DFT results

a-InGaZnO (In:Ga:Zn = 2:3:1), Ga atom (neighbours O at 1.79, 1.81 and 1.90 Å; H at 1.69 Å; nearest metal Ga at 3.11 Å; 1.69 Å from the defect) at an O vacancy holding two H (charge +2; as one H on metal and a hydroxyl; the missing O was bonded to 2 In and 1 Ga; nearest metals Ga at 1.8 Å, In at 2.1 Å, In at 2.5 Å, Ga at 2.9 Å and Zn at 3.1 Å)
functional: r2SCAN meta-GGA
remark: not checked against measurements; a learned potential made the glass; without the cell's charged background, about 0.2 eV higher per unit of positive charge; with the core hole its sign may differ
initial-state contribution to the Ga 1s binding energy shift from the average over Ga atoms in the defect-free film: 0.71 eV
change in the atom's initial-state Ga 1s binding energy on introducing the defect: 0.84 eV

amorphous In-Ga oxide (In:Ga = 2:1), Ga atom (bonded to 4 O; 3.60 Å from the defect) at an O vacancy holding one H (charge +1; as H on metal; the missing O was bonded to 4 In; nearest metals In at 2.2 Å, In at 2.2 Å, In at 2.5 Å, In at 2.6 Å and Ga at 3.6 Å)
functional: r2SCAN meta-GGA
remark: not checked against measurements; a learned potential made the glass; without the cell's charged background, about 0.2 eV higher per unit of positive charge; with the core hole its sign may differ
initial-state contribution to the Ga 1s binding energy shift from the average over Ga atoms in the defect-free film: -0.33 eV
change in the atom's initial-state Ga 1s binding energy on introducing the defect: -0.01 eV

amorphous In-Ga oxide (In:Ga = 1:5), Ga atom (bonded to 5 O; 3.76 Å from the defect) at interstitial H (charge +1; as a hydroxyl; nearest metals Ga at 2.3 Å, In at 2.6 Å, Ga at 2.7 Å, In at 2.9 Å and In at 2.9 Å)
functional: r2SCAN meta-GGA
remark: not checked against measurements; a learned potential made the glass; without the cell's charged background, about 0.2 eV higher per unit of positive charge; with the core hole its sign may differ
initial-state contribution to the Ga 1s binding energy shift from the average over Ga atoms in the defect-free film: 0.83 eV
change in the atom's initial-state Ga 1s binding energy on introducing the defect: 0.06 eV

a-GaZnO (Ga:Zn = 5:1), Ga atom (bonded to 5 O; to 4 O without the defect; 3.61 Å from the defect) at interstitial H (charge +1; as a hydroxyl; nearest metals Ga at 2.3 Å, Ga at 2.4 Å, Ga at 2.7 Å, Ga at 2.9 Å and Ga at 3.1 Å)
functional: r2SCAN meta-GGA
remark: not checked against measurements; a learned potential made the glass; without the cell's charged background, about 0.2 eV higher per unit of positive charge; with the core hole its sign may differ
initial-state contribution to the Ga 1s binding energy shift from the average over Ga atoms in the defect-free film: 0.21 eV
change in the atom's initial-state Ga 1s binding energy on introducing the defect: -0.04 eV

a-GaZnO (Ga:Zn = 2:1), Ga atom (with a share of the trapped electrons; neighbours O at 1.85, 1.85 and 2.19 Å; nearest metal Zn at 2.39 Å; 2.82 Å from the defect) at interstitial H (charge -1; as a hydroxyl; nearest metals Ga at 2.5 Å, Zn at 2.5 Å, Ga at 2.5 Å, Ga at 2.7 Å and Ga at 2.8 Å)
functional: r2SCAN meta-GGA
remark: not checked against measurements; a learned potential made the glass; metals trap two of the electrons; without the cell's charged background, about 0.2 eV higher per unit of positive charge; with the core hole its sign may differ
initial-state contribution to the Ga 1s binding energy shift from the average over Ga atoms in the defect-free film: 0.05 eV
change in the atom's initial-state Ga 1s binding energy on introducing the defect: -0.10 eV

a-GaZnO (Ga:Zn = 1:1), Ga atom (bonded to 4 O; 3.61 Å from the defect) at an O vacancy (charge +2; the missing O was bonded to 2 Ga and 1 Zn; nearest metals Ga at 2.0 Å, Ga at 2.1 Å, Zn at 2.5 Å, Ga at 3.3 Å and Ga at 3.4 Å)
functional: r2SCAN meta-GGA
remark: not checked against measurements; a learned potential made the glass; without the cell's charged background, about 0.2 eV higher per unit of positive charge; with the core hole its sign may differ
initial-state contribution to the Ga 1s binding energy shift from the average over Ga atoms in the defect-free film: 0.04 eV
change in the atom's initial-state Ga 1s binding energy on introducing the defect: 0.09 eV

a-InGaZnO (In:Ga:Zn = 1:2:1), Ga atom (bonded to 4 O; to 5 O without the defect; 2.54 Å from the defect) at an O vacancy with one H 2.3 Å away (charge -1; as H on metal; the missing O was bonded to 1 In, 2 Ga and 1 Zn; the metals nearest to the vacant site are Ga at 1.6 Å, In at 1.7 Å, Ga at 2.5 Å, Zn at 2.6 Å and In at 3.7 Å)
functional: r2SCAN meta-GGA
remark: not checked against measurements; a learned potential made the glass; metals trap two of the electrons, and in HSE06 such forms are almost never as stable as charge +1; without the cell's charged background, about 0.2 eV higher per unit of positive charge; with the core hole its sign may differ
initial-state contribution to the Ga 1s binding energy shift from the average over Ga atoms in the defect-free film: 0.01 eV
change in the atom's initial-state Ga 1s binding energy on introducing the defect: -0.10 eV

glassy Ga2O3, Ga atom (bonded to 5 O; 3.73 Å from the defect) at an O vacancy holding one H (charge +1; as H on metal; the missing O was bonded to 3 Ga; nearest metals Ga at 1.7 Å, Ga at 1.9 Å, Ga at 2.3 Å, Ga at 3.0 Å and Ga at 3.7 Å)
functional: r2SCAN meta-GGA
remark: not checked against measurements; a learned potential made the glass; without the cell's charged background, about 0.2 eV higher per unit of positive charge; with the core hole its sign may differ
initial-state contribution to the Ga 1s binding energy shift from the average over Ga atoms in the defect-free film: -0.02 eV
change in the atom's initial-state Ga 1s binding energy on introducing the defect: 0.08 eV

amorphous In-Ga-Zn oxide (In:Ga:Zn = 1:4:1), Ga atom (bonded to 4 O; 3.33 Å from the defect) at an O vacancy (charge 0; the missing O was bonded to 3 Ga; nearest metals Ga at 1.4 Å, Ga at 1.7 Å, Ga at 2.0 Å, Ga at 3.3 Å and Ga at 3.7 Å)
functional: r2SCAN meta-GGA
remark: not checked against measurements; a learned potential made the glass; includes a lasting rearrangement of the glass; with the core hole its sign may differ
initial-state contribution to the Ga 1s binding energy shift from the average over Ga atoms in the defect-free film: 0.55 eV
change in the atom's initial-state Ga 1s binding energy on introducing the defect: 0.63 eV

a-InGaO (In:Ga = 3:1), Ga atom (bonded to 4 O; 3.52 Å from the defect) at interstitial H (charge +1; as a hydroxyl; nearest metals In at 2.5 Å, In at 2.7 Å, In at 2.9 Å, In at 3.0 Å and In at 3.1 Å)
functional: r2SCAN meta-GGA
remark: not checked against measurements; a learned potential made the glass; without the cell's charged background, about 0.2 eV higher per unit of positive charge; with the core hole its sign may differ
initial-state contribution to the Ga 1s binding energy shift from the average over Ga atoms in the defect-free film: -0.07 eV
change in the atom's initial-state Ga 1s binding energy on introducing the defect: 0.10 eV

a-InGaO (In:Ga = 1:2), Ga atom (bonded to 4 O; 3.69 Å from the defect) at an O vacancy holding one H (charge +1; as H on metal; the missing O was bonded to 1 In and 2 Ga; nearest metals Ga at 1.9 Å, In at 2.2 Å, Ga at 2.3 Å, Ga at 3.1 Å and Ga at 3.7 Å)
functional: r2SCAN meta-GGA
remark: not checked against measurements; a learned potential made the glass; without the cell's charged background, about 0.2 eV higher per unit of positive charge; with the core hole its sign may differ
initial-state contribution to the Ga 1s binding energy shift from the average over Ga atoms in the defect-free film: 0.09 eV
change in the atom's initial-state Ga 1s binding energy on introducing the defect: 0.17 eV

amorphous In-Ga-Zn oxide (In:Ga:Zn = 2:1:3), Ga atom (bonded to 4 O; 2.61 Å from the defect) at an O vacancy (charge +2; the missing O was bonded to 3 In and 1 Ga; nearest metals In at 2.2 Å, In at 2.3 Å, In at 2.5 Å, Ga at 2.6 Å and Ga at 3.1 Å)
functional: r2SCAN meta-GGA
remark: not checked against measurements; a learned potential made the glass; without the cell's charged background, about 0.2 eV higher per unit of positive charge; with the core hole its sign may differ
initial-state contribution to the Ga 1s binding energy shift from the average over Ga atoms in the defect-free film: 0.12 eV
change in the atom's initial-state Ga 1s binding energy on introducing the defect: -0.08 eV

a-InGaO (In:Ga = 1:1), Ga atom (bonded to 5 O; 3.00 Å from the defect) at an O vacancy with one H 2.6 Å away (charge -1; as H on metal; the missing O was bonded to 2 In and 1 Ga; the metals nearest to the vacant site are Ga at 1.6 Å, In at 1.9 Å, In at 2.0 Å, Ga at 3.6 Å and In at 3.7 Å)
functional: r2SCAN meta-GGA
remark: not checked against measurements; a learned potential made the glass; metals trap two of the electrons, and in HSE06 such forms are almost never as stable as charge +1; without the cell's charged background, about 0.2 eV higher per unit of positive charge; with the core hole its sign may differ
initial-state contribution to the Ga 1s binding energy shift from the average over Ga atoms in the defect-free film: -0.37 eV
change in the atom's initial-state Ga 1s binding energy on introducing the defect: -0.07 eV

low-density amorphous InGaZnO4 (5.53 g/cm³), Ga atom (bonded to 4 O; 3.70 Å from the defect) at an O vacancy with one H 2.7 Å away (charge -1; as H on metal; the missing O was bonded to 2 In and 1 Zn; the metals nearest to the vacant site are Zn at 1.7 Å, In at 1.7 Å, In at 2.3 Å, Zn at 3.2 Å and In at 3.3 Å)
functional: r2SCAN meta-GGA
remark: not checked against measurements; a learned potential made the glass; metals trap two of the electrons, and in HSE06 such forms are almost never as stable as charge +1; without the cell's charged background, about 0.2 eV higher per unit of positive charge; with the core hole its sign may differ
initial-state contribution to the Ga 1s binding energy shift from the average over Ga atoms in the defect-free film: 0.33 eV
change in the atom's initial-state Ga 1s binding energy on introducing the defect: -0.18 eV

a-InGaZnO (In:Ga:Zn = 1:3:2), Ga atom (bonded to 4 O; 3.35 Å from the defect) at interstitial H (charge +1; as a hydroxyl; nearest metals Ga at 2.3 Å, Zn at 2.4 Å, Zn at 2.4 Å, Ga at 2.7 Å and Zn at 2.7 Å)
functional: r2SCAN meta-GGA
remark: not checked against measurements; a learned potential made the glass; without the cell's charged background, about 0.2 eV higher per unit of positive charge; with the core hole its sign may differ
initial-state contribution to the Ga 1s binding energy shift from the average over Ga atoms in the defect-free film: -0.17 eV
change in the atom's initial-state Ga 1s binding energy on introducing the defect: -0.09 eV